We ran DFT-r2SCAN on a Si dangling bond (backed by three Si, a centre of the Pb family) with added F near the interface of HfO2/SiO2 on Si(110) (0.6 Å into the Si from interface 4, the lower (110) face of Si against SiO2) (remark: one site in one model; the site was built around H, so may be tight; a lower structure may be missing; not checked against measurements) and found that its energy of the passivation reaction with respect to free F2 molecules, for a Fermi level at the center of the Si bandgap (negative values exothermic) is -4.88 eV and its reaction energy for passivation by HF with release of 1/2 H2 (E_F at Si mid-gap, negative = exothermic) is -2.06 eV.

When a Ge dangling bond (backed by three Ge) with added F near the interface of GeO2 on Ge(001) (model 2) (located in Ge, interface 1 at a distance of 2.3 Å) is calculated with HISS (remark: one site in one model; the site was built around H, so may be tight; a lower structure may be missing; not checked against measurements), the energy of the passivation reaction with respect to free F2 molecules, for a Fermi level at the center of the Ge bandgap (negative values exothermic) is -3.90 eV and the reaction energy for passivation by HF with release of 1/2 H2 (E_F at Ge mid-gap, negative = exothermic) is -0.86 eV.

When an O vacancy with added F near the interface of SiO2 on relaxed Si0.25Ge0.75(001) (0.0 Å into the amorphous SiO2 from interface 1) is calculated with HISS (remark: one site in one model; not checked against measurements), the E_pass (vs. F2 molecules, E_F at Si0.25Ge0.75 midgap, exothermic if negative) is -3.22 eV and the passivation energy ΔE_pass with HF as precursor and 1/2 H2 as by-product (negative = exothermic), E_F at midgap of Si0.25Ge0.75 is -0.18 eV.

We ran HISS on a V_O carrying 2 extra F atoms near the Al2O3/Si(001) heterointerface (0.2 Å from the upper (001) face of Si, interface 1, into amorphous Al2O3) (remark: one site in one model; not checked against measurements) and found that its energy of the passivation reaction with respect to free F2 molecules, for a Fermi level at the center of the Si bandgap (negative values exothermic) is -8.39 eV and its passivation reaction energy (negative if exothermic) from 2 HF, releasing H2 (Fermi level at mid-gap of Si) is -2.31 eV.